[PBE] Ca2SnTeO6 (space group C2/m, No. 12), (001) in-plane biaxial strain of +1%: maximum first-shell bond length around tin = 2.136 Å, strain perpendicular to the (001) plane = -0.883 %
[PBEsol] Mn3SSe2 (space group C2/m, No. 12): net spin moment = 0.0 μB/atom
[PBEsol] Sc2AlN3 (space group Immm) (remark: doubtful): softest optical mode frequency at q = 0 (negative if unstable) = 148.4 cm⁻¹
[PBEsol] ThNi2 (space group P6/mmm) (remark: without LO-TO splitting): top zone-centre optical mode = 243 cm⁻¹
[GW (G0W0 from PBEsol)] hexagonal lanthanum(III) oxide: computed VBM–CBM gap = 5.7 eV [observed: band gap = 5.5 eV]
[LDA] Sb (space group P63/mmc): D(E) averaged from about 0.2 eV below to about 0.2 eV above EF = 0.645 states/eV per atom, average electron speed at the Fermi level = 12.12 10⁵ m/s
[PBE] spinel magnesium ferrite (remark: not the ground state): D(E) averaged from about 0.4 eV below to about 0.4 eV above EF = 0.588 states/eV per atom, electron spin polarization in an energy window around EF = 0.15 %, largest on-site spin moment = 3.926 Bohr magnetons [observed: ordered moment = 2.48 μB (spinel, for Fe, Fe3+ on octahedral B site, 14 mol% Mg on A sites, neutron diffraction)]
[MACE-MPA-0 (machine-learned potential)] IrCo3Si4 (space group R3), +4.5% shear strain between [0001] and [1-100]: energy relative to the unstrained structure = 8.547 meV atom⁻¹, τ = 5.327 GPa
[PET-OMAD-S+D3(BJ) (machine-learned potential)] Hf2Si3C5 (space group P3m1): shear modulus (VRH average) = 47.66 GPa, E_VRH = 131.5 GPa, elastic constant C11 = 333.2 GPa, elastic constant C12 = 99.01 GPa, elastic constant C13 = 96.29 GPa, elastic constant C33 = 388.8 GPa
[LDA] WNbS2Te2 (space group P-6m2) (remark: doubtful: it includes the strain energy of another functional's geometry): E_form = -0.6 eV atom⁻¹
[HSE06@PBE] HfZr3S8 (space group P-4m2), at 6 GPa: computed VBM–CBM gap = 1.6 eV
[PBE] MnFePd3Ni3 (space group P4mm, No. 99), (001) in-plane biaxial strain of -1.5%: net spin moment = 1.2 μB/atom
[PET-MAD-S 1.6+D3(BJ) (machine-learned potential)] In4Se3S (space group P3m1, No. 156): E_form = -0.7 eV atom⁻¹
[PET-MAD-S 1.6 (machine-learned potential)] InGaAl3P5 (space group Imm2, No. 44) (remark: without LO-TO splitting): top zone-centre optical mode = 467 cm⁻¹
[r2SCAN] Ru8CuAl7 (space group I4/mmm), +1.5% biaxial strain in the (001) plane: volume per atom = 13 A^3/atom
[PBE] Hg2SSe (space group P3m1, No. 156) (remark: without LO-TO splitting): top zone-centre optical mode = 226 cm⁻¹